Calculated properties

formula	case	method	remark	silicon 2p3/2 core-electron binding energy shift (ΔCEBE) from Si bonded to 2 F in gaseous SiF2 [eV]
SiO2 (amorphous, 4.1 surface OH per nm²)	Si atom (bonded to 2 F, and to O of the surface) of intact adsorbed SiF2, coverage 0.69 per nm²	HSE06 ΔSCF on r2SCAN+rVV10 geometries	not checked against measurements; one small patch, and a learned potential made the glass; the surface is metastable, as it has a lower form; at best metastable, as a reacted form is lower	-2.23